Formula  Theory  Remark  AF thermal conductivity at 300 K [W/m-K]  Thermal diffusivity at 300 K [mm²/s]
amorphous titanium zirconium silicon oxide (Zr/(Ti+Zr+Si) = 0.27, Si/(Ti+Zr+Si) = 0.08)  r2SCAN+rVV10  a learned potential made the glass; this method failed its lab check; its conductivities tend to be low  1.13  0.436
amorphous Si56Ge24Al20 oxide  r2SCAN+rVV10  a learned potential made the glass; this method failed its lab check; its conductivities tend to be low  0.726  0.409
a-Hf-Si-O-N (cation ratio Hf:Si = 72:28, N/(N+O) = 0.5)  r2SCAN+rVV10  a learned potential made the glass; this method failed its lab check; its conductivities tend to be low  0.709  0.306
a-Hf-Al-O-N (cation ratio Hf:Al = 79:21, N/(N+O) = 0.07)  r2SCAN+rVV10  a learned potential made the glass; this method failed its lab check; its conductivities tend to be low  0.838  0.331
a-TiSiNbOx (Ti:Si:Nb = 84:9:7)  r2SCAN+rVV10  a learned potential made the glass; this method failed its lab check; its conductivities tend to be low  1.15  0.448
a-Hf-Al-O-N (cation ratio Hf:Al = 95:5, N/(N+O) = 0.14)  r2SCAN+rVV10  a learned potential made the glass; this method failed its lab check; its conductivities tend to be low  0.859  0.337
amorphous indium gallium zinc oxide (In0.56Ga0.24Zn0.2O1.4)  r2SCAN+rVV10  a learned potential made the glass; this method failed its lab check; its conductivities tend to be low  0.781  0.309
amorphous Si57H43 at 1.769 g/cm³  r2SCAN+rVV10  a learned potential made the glass; this method failed its lab check; its conductivities tend to be low  0.418  0.256
amorphous aluminum lutetium oxide (Lu/(Al+Lu) = 0.32)  r2SCAN+rVV10  a learned potential made the glass; this method failed its lab check; its conductivities tend to be low  0.921  0.379
a-Ti0.48La0.35Hf0.17Ox  r2SCAN+rVV10  a learned potential made the glass; this method failed its lab check; its conductivities tend to be low  0.818  0.339
a-Si-Hf-La-O-N (cation ratio Si:Hf:La = 35:34:31, N/(N+O) = 0.29)  r2SCAN+rVV10  a learned potential made the glass; this method failed its lab check; its conductivities tend to be low  0.651  0.303
a-Hf-Al-Si-O-N (cation ratio Hf:Al:Si = 90:5:5, N/(N+O) = 0.5)  r2SCAN+rVV10  a learned potential made the glass; this method failed its lab check; its conductivities tend to be low  0.790  0.323
a-Hf0.68Zr0.17Al0.1Si0.05Ox  r2SCAN+rVV10  a learned potential made the glass; this method failed its lab check; its conductivities tend to be low  0.874  0.341
amorphous Hf58Al42 oxide  r2SCAN+rVV10  a learned potential made the glass; this method failed its lab check; its conductivities tend to be low  0.898  0.345
a-Ga–Sb–Se (28 at.% Ga, 12 at.% Sb and 60 at.% Se)  r2SCAN+rVV10  a learned potential made the glass; this method failed its lab check; its conductivities tend to be low  0.191  0.135
a-Al0.68P0.14Si0.11B0.07Ox  r2SCAN+rVV10  a learned potential made the glass; this method failed its lab check; its conductivities tend to be low  1.07  0.500